We ran LDA on TaTiN$_2$ (P$\bar{6}$m2) and found that its N(E) within ~0.2 eV of E$_F$ is 0.429 states/eV per atom and its average v$_F$ is 3.935 10⁵ m/s.
When FeHI (P63/mmc) is calculated with LDA (remark: not the ground state), the N(E) within ~0.2 eV of E$_F$ is 0.920 states/eV per atom, the electron spin polarization in an energy window around E$_F$ is -71.38 % and the highest spin magnetic moment among all atomic sites is 2.201 μB.
When HgLa$_2$ (P6$_3$/mmc) (in the unit cell of La$_2$In) is calculated with LDA, the N(E) within ~0.2 eV of E$_F$ is 1.456 states/eV per atom.
We ran PBE on PbCdAs$_2$ (P$\bar{4}$m2) (8 GPa) and found that its N(E) within ~0.2 eV of E$_F$ is 0.111 states/eV per atom.
When VLaO$_3$ (Pm$\bar{3}$m) is calculated with PBE, the N(E) within ~0.2 eV of E$_F$ is 0.555 states/eV per atom.
When MoZr$_2$Ti$_2$C$_5$ (R3m) (+1.5% (0001) biaxial strain) is calculated with PBEsol, the N(E) within ~0.2 eV of E$_F$ is 0.281 states/eV per atom, the E$_{strain}$ is 8.194 meV atom⁻¹ and the average in-plane stress (tensile positive) is 7.631 GPa.
We ran PBEsol on TiN (Fm-3m) (on the lattice of ZrN) and found that its N(E) within ~0.2 eV of E$_F$ is 0.575 states/eV per atom and its average v$_F$ is 5.558 10⁵ m/s.
When CuPt-ordered Ga2AsSb (R3m) (-1.5% uniaxial strain along [0001], other dimensions held) is calculated with PBEsol, the N(E) within ~0.2 eV of E$_F$ is 0.028 states/eV per atom, the E$_{strain}$ is 2.404 meV atom⁻¹ and the uniaxial stress (tension positive) is -1.871 GPa.